Computed values

| compound | space group | functional | shear modulus [GPa] | Young's modulus [GPa] | Poisson ratio | density [g/cm³] | hydrostatic bulk modulus [GPa] | universal anisotropy index |
|---|---|---|---|---|---|---|---|---|
| tetragonal In1 Ni9 Ti2 | P4/mmm | DFT (r2SCAN) | 93.2 | 242 | 0.30 | 8.68 | 199 | 0.79 |